Formula	Space group	Method	DOS near E_F (about ±0.4 eV) [states/eV per atom]
ScZn₄As₂	P4₂/mnm	DFT (LDA)	0.478
Ba₃Nb₂SnO₉	P3̄m1	DFT-r2SCAN	0.291